{"compound": "clean, dimerized Si0.5Ge0.5(100) with p(2x2) dimer buckling", "system": "C atom (bonded to H and 2 C, and to Ge of the surface) of intact adsorbed RuCp2, θ = 0.82 nm⁻²", "method": "PBEsol ΔSCF on r2SCAN+rVV10 geometries", "remark": "not checked against measurements; one random arrangement of the alloy; partly dissociated, with a bond stretched by over 18%", "core-level C 1s binding-energy shift (relative to C bonded to H, 2 C and Ru in gaseous RuCp2) [eV]": -0.91}
{"compound": "ZrF4 in the amorphous phase", "system": "reaction ZrI* + 3 F* → Zr vacancy + ZrF3I(g) at a top Zr atom (originally bonded to 6 F), lateral cell area of 1.39 nm²", "method": "ωB97M-V//r2SCAN+rVV10", "remark": "not checked against measurements; one site of one small amorphous model", "ΔE_des of the etch product [eV]": 2.89}
{"compound": "the aqueous cleavage of the Si-O bond of SiF3-OSi(OH)3 (a cluster model of SiO2) by H3PO4", "system": "4 further explicit waters, etchant at 1 mol/L, associative path", "method": "ωB97M-V/C-PCM//B3LYP-D4", "remark": "this method missed its lab check; the vibrations don't confirm a saddle", "G_rel of the 5th TS (Si-O bond scission, T = 25 °C, referenced to separated reactants) [kJ/mol]": 52.7}
{"compound": "bare Cu2O(111) surface", "system": "surface Cu atom (bonded to 2 O; 0.7 Å below the adsorbate-free surface's top heavy atom) beside reacted SiHMe3 (split into C3H9Si (on O) and OH (with O from the slab, with no bond to the surface)), θ = 0.81 nm⁻²", "method": "HSE06 ΔSCF on r2SCAN+rVV10 geometries", "remark": "its lab check passed, but had no case like this; another termination may be more stable; the surface is metastable, as it has a lower form; includes a rearrangement of the slab; other products may be lower; less sure for a transition metal in a compound", "Cu 2p3/2 core-level shift with respect to the substrate line [eV]": 0.37}
{"compound": "AlN(0001), with three F for every four top Al atoms", "system": "surface F atom (bonded to Al; level with the adsorbate-free surface's top heavy atom; one of 3 alike) beside intact adsorbed EtOH, coverage 1.00 per nm²", "method": "r2SCAN ΔSCF on r2SCAN+rVV10 geometries", "remark": "its lab check passed, but had no case like this; the slab has an unscreened polarization field; the slab's own field lowers the top's lines by roughly 0.55 eV against the substrate's; a bond of the surface opens", "BE(F 1s) relative to E_vac of the surface prior to adsorption (single-line experimental calibration) [eV]": 690.59}
{"compound": "Pd in place of one Si atom in the top plane of the Si-terminated hexagonal MoSi2(10-11) surface", "method": "rev-vdW-DF2", "remark": "this method missed its lab check on pure metals", "substitutional energy of Pd at the Si site (μ_Pd and μ_Si from the pure solids) [eV]": 0.51, "energy of segregation from the corresponding site 4.5 Å deep to this site (negative if favorable) [eV]": -0.80}
{"compound": "polar orthorhombic Hf0.25Zr0.75O2 (space group 29) with cation-site La at 6.25% and compensating O vacancies on 1.56% of the O sublattice", "system": "zero stress, one Zr23Hf7La2O63 special quasirandom structure (SQS)", "method": "DFT-PBEsol", "remark": "not checked against measurements", "mean optical dielectric constant": 5.38}
{"compound": "SiH2Cl adsorbed on Si-terminated CoSi2(111) precovered with 1.8 PF3 per nm²", "system": "1.12 nm² cell", "method": "rev-vdW-DF2", "remark": "this method missed its lab check on clean surfaces", "formation energy (gas-phase references: SiH4, HCl, H2) [eV]": -1.70, "E_ads − E_ads(clean surface), positive if weaker [eV]": 0.05}
{"compound": "4H-SiC(0001), with one OH on each top Si atom", "system": "ordered monolayer of the silanetriol C10H7F17O3Si (O-H* + R-Si(OH)3 → O-Si(OH)2R* + H2O, R = 1H,1H,2H,2H-perfluorodecyl), 2.44 molecules per nm², 1 per cell", "method": "rev-vdW-DF2", "remark": "this kind of calculation missed its lab check; on the hexagonally stacked one of this polytype's two terraces; the silanes aren't cross-linked", "monolayer thickness (top atom of the uncoated surface to top atom of the molecules, excluding H) [Å]": 10.6}
{"compound": "gas-phase dissociative electron attachment e⁻ + Sc(NH2)(OEt)2 → Sc(OEt)2 + NH2⁻", "method": "ωB97M-V//ωB97X-D3(BJ)", "remark": "not checked against measurements", "thermodynamic energy threshold E_thr at 0 K [eV]": 3.59}
{"compound": "HfOsGe", "space_group": "P-62m", "method": "DFT-r2SCAN", "remark": "not checked against measurements; the lattice has imaginary phonons at 295 K in one or more functionals", "S_e,closed/S_FS (area ratio, closed electron pockets to total Fermi surface) [%]": 25, "fraction of the Fermi surface area on open sheets [%]": 66, "fraction of the total Fermi surface area in closed hole pockets [%]": 8}
{"compound": "H/Si(111) (initially one H atop each surface Si) with 1.7 × 10¹⁴ cm⁻² of added HF", "system": "recoil ejection of F from the surface, kick along the outward normal to the F atom, which has 1 F-Si bond to the surface and lies 0.10 Å below the highest atom, 1.15 nm² cell at 0 K, one trajectory after a recoil of 4.324 eV, the departing fragment being the kicked atoms with any ligands that hung on them, less any that have broken away", "method": "r2SCAN molecular dynamics", "remark": "may be off, as the trajectory didn't conserve energy well", "m_sph of the departing fragment at t = 8.28 fs [μ_B]": 0.00, "m_sph of the departing fragment at t = 17.27 fs [μ_B]": 0.00, "m_sph of the departing fragment at t = 35.27 fs [μ_B]": 0.00, "m_sph of the departing fragment at t = 56.27 fs [μ_B]": 0.03, "m_sph of the departing fragment at t = 101.27 fs [μ_B]": 0.04, "m_sph of the departing fragment at t = 218.27 fs [μ_B]": 0.05}
{"compound": "ScN", "space_group": "Fm-3m", "system": "stretched along [111], otherwise unconstrained", "method": "DFT-PBEsol", "true tensile stress at 1% strain [GPa]": 4.05, "true tensile stress at 2.5% strain [GPa]": 10.1, "true tensile stress at 5% strain [GPa]": 20.0, "true tensile stress at 7.5% strain [GPa]": 29.7}
{"compound": "Ge-O hydrolysis step in acidic wet etching of GeO2 (modeled by the Ge(OGeH3)(OH)2-OGeH3 cluster) with aqueous H3O⁺", "system": "3 additional explicit water molecules, 1 M etchant, associative mechanism", "method": "ωB97M-V/SMD//B3LYP-D4", "remark": "this method missed its lab check; probably too high, as the hydronium must stay beside the bond", "ΔE_el(separated reactants → product complex) [kJ/mol]": -42.2}
{"compound": "NbN", "space_group": "Fm-3m", "system": "under a constant hydrostatic pressure of 8 GPa, in shear on (110) along [1-10], other stresses relaxed, stress and strain counted from the hydrostatic state", "method": "DFT-PBEsol", "remark": "in r2SCAN the structure is unstable, or nearly so, even before it's strained", "true stress in shear at 21% strain [GPa]": 32.0, "true stress in shear at 24.5% strain [GPa]": 25.7}
{"compound": "rocksalt-structured AlN with 16.7% of its cation sites taken by Ga and 16.7% by Lu", "system": "zero stress, one Al32Ga8Lu8N48 special quasirandom structure (SQS)", "method": "DFT (LDA)", "remark": "the same calculation in r2SCAN+rVV10 missed its lab check", "relative energy (wurtzite phase = 0) [meV per formula unit]": 274.6}